orthorhombic Cd4STe3 (space group No. 25), in the Hg4STe3 lattice | PBEsol | avg. NN distance rNN 2.688 Å | mean bond length between the Cd site and its 4 nearest neighbours 2.758 Å
rhombohedral AgIn2 (space group No. 160), uniaxially strained by +1.5% along [11-20], zero transverse strain | LDA (remark: doubtful) | ΔE vs. the undeformed cell 0.963 meV per atom
hexagonal C2GaNb (space group No. 186) | r2SCAN+rVV10 | conduction-band effective mass 0.32 m0
MnSe (space group P63/mmc) | LDA | highest spin moment of any atom 2.741 Bohr magnetons | G_VRH 39.48 GPa | VRH-averaged elastic modulus E 98.65 GPa | Poisson's ratio νH in the Hill approximation 0.249 | polycrystalline longitudinal sound velocity 4.292 km s⁻¹ | isotropic aggregate VS 2.479 km s⁻¹
trigonal Ga3InS4 (space group No. 156) | LDA | directionally averaged hole effective mass (harmonic mean) 0.323 m0
tetragonal CSi5Sn2 (space group No. 111) | LDA | density of electronic states g(E) within roughly 0.2 eV on either side of the Fermi level 0.260 states/eV per atom
tetragonal AlGa (space group No. 123), P = 8 GPa | rVV10 | volume 15.9 Å³/atom
BAs (boron arsenide), atomically thin sheet | PBE | valence band maximum below the vacuum level 4.91 eV
trigonal HfTe6TiZr (space group No. 156) | LDA | density of electronic states g(E) within roughly 0.2 eV on either side of the Fermi level 0.387 states/eV per atom
hexagonal AuCuGa2O4 (space group No. 187), P = 6 GPa | r2SCAN | volume 11.2 Å³/atom
K2AuCl3 (space group P-3m1) | PBE | theoretical band gap Eg 1.43 eV
Ba2ZrTiO6 (space group Amm2) | PBE+U | conduction-band effective mass 0.63 m0